Calculated properties

PET-OMat-S (machine-learned potential) run on tetragonal VCu intermetallic (P4/mmm, tetragonal) finished: formation energy = 0.12 eV/atom
DFT-HSE06 run on HfRuCoAl (F-43m) finished: calculated band gap = 0.57 eV
M08-SO run on tetragonal barium indium oxide (Ba3In2O6) (I4/mmm, tetragonal) finished: calculated smallest direct gap = 5.066 eV
PET-MAD-S 1.6 (machine-learned potential) run on rhombohedral BeCdSSe (R3m, rhombohedral) finished: lowest optical phonon at the zone centre (negative if imaginary) = 80.74 cm⁻¹, mean lattice thermal conductivity at 300 K = 4.157 W/(m K), lattice thermal conductivity across the c axis at 300 K = 3.495 W/(m K), lattice thermal conductivity along the c axis at 300 K = 5.482 W/(m K), mean lattice thermal conductivity at 300 K with a single isotope of each element = 4.267 W/(m K)
B1WC run on monoclinic Bi2TlO4F (C2/m, monoclinic), lattice fixed to that of Bi2InO4F finished: calculated smallest direct gap = 2.850 eV
DFT-HSE06 run on Rb2HfCl2I4 (C2/m), +0.5% uniaxial strain along [100] finished: longest distance from Cl to its first shell of neighbours = 2.424 Å
DSH run on monoclinic Ca3Tl3SeS2Cl3 (Cm, monoclinic) finished: calculated band gap = 3.95 eV
DFT-r2SCAN run on orthorhombic ordered In0.25Ga0.75P (Amm2, orthorhombic) finished: density = 4.085 g/cm³, mean distance to the nearest neighbour = 2.378 Å, lattice constant a = 3.932 Å, lattice constant b = 9.517 Å, lattice constant c = 9.732 Å, mean distance from Ga to its 4 nearest neighbours = 2.385 Å